{"formula": "trigonal Pd₃P₂S₈", "sg": "P-3m1", "xc": "DFT-r2SCAN", "temperature coefficient of the valence band edge at 300 K (fixed lattice) [meV/K]": 0.13, "zero-point renormalization of the valence band maximum at fixed lattice parameters [meV]": 29, "valence band edge shift at 300 K (fixed lattice) [meV]": 58}
{"formula": "monoclinic CuGeS₃", "sg": "P2₁/m", "case": "at a temperature of 600 K", "xc": "r2SCAN+rVV10", "50% thermal conductivity accumulation frequency [cm-1]": 65, "90% thermal conductivity accumulation frequency [cm-1]": 134}
{"formula": "TaOI2", "sg": "C2/m", "case": "at 300 K", "xc": "r2SCAN+rVV10", "50% thermal conductivity accumulation frequency [cm-1]": 64, "90% thermal conductivity accumulation frequency [cm-1]": 191}
{"formula": "cubic Ti-W compound TiW₇", "sg": "Im-3m", "xc": "DFT-r2SCAN", "mean coefficient of linear thermal expansion at 1000 K [10⁻⁶/K]": 5.1, "mean coefficient of linear thermal expansion at 1300 K [10⁻⁶/K]": 5.2}